Computed values

hexagonal La<sub>2</sub>O<sub>3</sub>, substitutional Al impurity at the La site next to a substitutional Zr impurity at the La site, charge 0, spin 1/2, about Cs symmetry, nucleus: La with 7 O at 2.37 to 2.78 Å, 6.43 Å from the atom with the most spin, mean of 2 alike
functional: DD-PBE0 on HSE06 geometries
remark: hardly checked against measurements for such a metal; this charge is never the stable one; the isotropic part lacks core polarization
isotropic ¹³⁹La hyperfine coupling a: 8.18 MHz
axial ¹³⁹La hyperfine coupling b (A∥ = a + 2b): -0.14 MHz